crystal	space group	method	remark	bulk modulus K [GPa]	measured
AlGa3ZnMgO8	R3m, #160	SevenNet-l3i5+D3(BJ) (machine-learned potential)	-	177	-
ZnCdHg10Te12	P1	PET-OMAD-S (machine-learned potential)	-	31	-
Ga2AlIn9As12	Cm, #8	MACE-MPA-0 (machine-learned potential)	-	54	-
OsCoSb4	P2/m	DFT (LDA)	-	133	-
ordered Mg0.5Cd0.5O	P4/mmm, #123	SevenNet-l3i5 (machine-learned potential)	-	139	-
In2GaTe3	Immm	DFT (LDA)	-	53	-
Cu3Co	R-3m, #166	MEAM (force field)	-	165	-
TiVMo2O8	P-1	CHGNet 0.3.0 (machine-learned potential)	doubtful: it relaxed to a cell whose proportions differ from the given one's by over 8%	170	-
NiPdCoFe3	Amm2, #38	EAM (force field)	-	146	-
ordered Hf0.5Zr0.5Mn2	P63mc, #186	SevenNet-0 (machine-learned potential)	-	170	-
PtCo2Fe	Pmmm, #47	MACE-MPA-0 (machine-learned potential)	-	189	-
ZnCuS2	P-4m2, #115	DFT-PBE	-	74	-
Co2PBr	P-6m2, #187	DFT-PBE	-	110	-
NaLiTaNbS6	R3	PET-OMat-S (machine-learned potential)	-	36	-
NbTaCTe	Imm2, #44	PET-MAD-S 1.6 (machine-learned potential)	-	146	-
β-MgCl2	P-3m1	vdW-DF-cx	-	20	-
Nb2Ta4N3	C2/m, #12	PET-OMAD-S (machine-learned potential)	-	255	-
fcc Pd	-	DFT-PBE	-	169	bulk modulus 190 GPa (298 K)
Si3GeSn2	Imm2, #44	DFT-PBE	-	59	-
ordered W0.5Mo0.5N	Pmc21, #26	PET-OMat-S (machine-learned potential)	-	327	-
SnGeSe3S	P1, #1	PET-OMat-S (machine-learned potential)	-	12	-
ZB GaAs	-	PET-OMat-S (machine-learned potential)	-	59	bulk modulus 74.9 GPa (300 K)
In2PN	P-4m2, #115	DFT-r2SCAN	-	94	-
Co5Mn3La4Ge4	R3m, #160	PET-OMat-S (machine-learned potential)	-	76	-